Computed values

At the r²SCAN+rVV10 level, MoOCl4 adsorbed on amorphous Al$_{2}$O$_{3}$ with a surface F density of 7.2 nm⁻² (simulation cell cross-section 1.11 nm²) (remark: includes a rearrangement of the surface; one patch of a glass that a learned potential made; the slab has a lower form) shows a d$_{min}$(Cl_molecule–Al_surface) of 2.33 Å, a d$_{min}$(Mo_molecule–F_surface) of 2.27 Å, a maximum Mo-Cl bond elongation upon adsorption of 13 % and a net Bader charge on the adsorbed molecule of 0.02 e.